DFT results

With r²SCAN, we obtain for a hydrogen interstitial in Ti2Al5Ge [P-4m2, No. 115] a single-atom hydrogen binding energy in the host of -0.51 eV, an effective volume of one added hydrogen atom of 1.5 Å^3 and a change in total magnetic moment of the cell on adding one H atom of 0.00 Bohr magnetons. With r²SCAN+rVV10, we obtain for TaSiTe [P4/nmm, No. 129] a shear modulus of 36 GPa and an E of 90 GPa. Calculations on CsTa16C8P4Se8 [P-6m2, No. 187] with r²SCAN yield a cell volume per atom of 18 Å³/atom. Calculations on NaVN2 [R32] with r²SCAN yield a shear modulus of 32 GPa and an E of 84 GPa. With r²SCAN+U, we obtain for Y2Mn2O7 [Fd-3m] an E_f of -2.9 eV atom⁻¹. With r²SCAN, we obtain for Ta3Co2Ni4 [I4/mmm, No. 139] an E_f of -0.2 eV atom⁻¹. With r²SCAN, we obtain for BaSc3InON [P4/nmm] a cell volume per atom of 20 Å³/atom. Calculations on Th2CoSi3 [Fmmm, No. 69] with r²SCAN yield a shear modulus of 83 GPa and an E of 206 GPa.